Simulation summary

SiC in R3m, (11-20) surface; r2SCAN+rVV10; electron affinity (semilocal DFT): 3.65 eV; semilocal IP: 5.97 eV; vs expt.: SiC (4H, P63mc): electron affinity = 3.2 eV; SiC (phase not stated): ionisation energy = 6.46 eV (p-type; sum of electron affinity and band gap)
triclinic Cs4Li4Cu2Ga2Se5S3 in P1; r2SCAN; electronic contribution to the dielectric constant from r2SCAN: 4.61
hexagonal LaNiO3 in P-62c; r2SCAN; maximum local moment m_max: 0.91 μ_B; saturation magnetization: 0.00 T; absolute DOS spin polarization at E_F: 0.00 %; lowest energy among non-FM spin configurations, referenced to FM: -5 meV per magnetic atom
triclinic PbTe23S11O80(SO4) in P1; r2SCAN+rVV10; ΔH_f: -1.26 eV/atom